First-principles data

compound & symmetry & functional & formation enthalpy [eV atom⁻¹] \\
\hline
Cu7S3Cl4 & P3m1 & r2SCAN & -0.49 \\
Be8SnTe10 & P2221 & r2SCAN+rVV10 & -0.40 \\
Y3N2 & Pnma & r2SCAN & -1.52 \\
Ta6B5S6 & P31m & r2SCAN & -0.98 \\
PtCu4 & I4/m & r2SCAN & -0.11 \\
MgPd3O7 & P-1 & r2SCAN & -0.88 \\
ZrTiNb2O6N2 & P-1 & r2SCAN & -2.73 \\
Cu3In9Se14 & P1 & r2SCAN & -0.61 \\
TiSnGe2Se6 & R3 & r2SCAN+rVV10 & -0.59 \\
MgMnV(BO3)2 & P2/m & r2SCAN & -2.50 \\
Zr3AsSe2 & P-6m2 & r2SCAN & -1.44 \\
Al2GeV2O10 & Cmcm & r2SCAN+U & -2.54 \\
Ta4Si2C5 & R-3m & PBEsol & -0.36 \\
Mg2Ni9Ge7 & P-3m1 & PBEsol & -0.34 \\
vanadyl molybdate & P4/n & r2SCAN+U+rVV10 & -2.13 \\
HgZnSe2 & Pna21 & r2SCAN & -0.54 \\
Zr9O2N4 & P-3c1 & r2SCAN & -1.83 \\
Sc4N3 & C2/m & r2SCAN & -1.88 \\
TiMoC2 & I41/amd & PBEsol & -0.51 \\
Ba5Sn6O15 & P-3m1 & r2SCAN+rVV10 & -2.39 \\
SrThAs2 & Fd-3m & r2SCAN+rVV10 & -1.61 \\
LiPdBe4 & F-43m & r2SCAN & -0.28 \\
PrRu4B4 & P42/n & LDA & -0.45 \\
ScSI & Pmmn & r2SCAN & -1.88 \\
Y4MgAg3 & Im-3m & r2SCAN+rVV10 & -0.24 \\
CuHgCdAlTe4 & I-4 & r2SCAN+rVV10 & -0.36 \\
In4Al2S9 & P63cm & r2SCAN+rVV10 & -0.88 \\
TlBaPbBiAsF5 & P3m1 & rev-vdW-DF2 & -2.27 \\
RbHf6O2(CN2)3F15 & P-6m2 & r2SCANh & -2.93 \\
Cs2MgHg2Te4 & C2/c & r2SCAN+rVV10 & -0.82 \\
NH4Al6(C3H6ON5)F20·H2O & P1 & r2SCAN+rVV10 & -2.27 \\
LaCu2O4 & C2/m & r2SCAN & -1.81 \\